DFT results

Calculations on ZnIrLaCa (No. 38) with DFT-r2SCAN yield an elastic constant (C11) of 109 GPa, an elastic constant (C12) of 50.2 GPa, an elastic constant (C13) of 46.3 GPa, an elastic constant (C22) of 93.6 GPa, an elastic constant (C23) of 37.7 GPa and an elastic constant (C33) of 79.9 GPa.
Calculations on double perovskite TaInSr₂O₆ with DFT-r2SCAN yield an elastic constant (C11) of 261 GPa, an elastic constant (C12) of 116 GPa, an elastic constant (C13) of 114 GPa, an elastic constant (C22) of 258 GPa, an elastic constant (C23) of 102 GPa and an elastic constant (C33) of 269 GPa.
Calculations on Co₂Sr₂O₅ (No. 8) with r²SCAN+U yield an elastic constant (C46) of 0.3 GPa.
Calculations on Cu(C₃H₄O₃N)₂·2H₂O (No. 2) with r²SCAN+rVV10 yield an elastic constant (C44) of 10.7 GPa, an elastic constant (C55) of 13.3 GPa, an elastic constant (C66) of 15.6 GPa, an elastic constant (C14) of -3.1 GPa, an elastic constant (C15) of -3.4 GPa and an elastic constant (C16) of 13.8 GPa.